Calculated properties

The etch step (*Ge)3GeH + Br(g) → (*Ge)3Ge• + HBr(g) (Br• taking H) on slab of Ge(111) whose top-layer atoms are each capped with one H (1.25 nm² surface cell) was studied in r2SCAN+rVV10, where its change in perpendicular dipole moment per cell from the starting surface to the end of the step (positive towards the vacuum, any evolved gas removed) equals -0.03 e Å.